First-principles data

formula  space group  functional  calculated E$_{g}$ [eV]
Ag3SiF7  Cm  GW (G0W0@r²SCAN)  3.7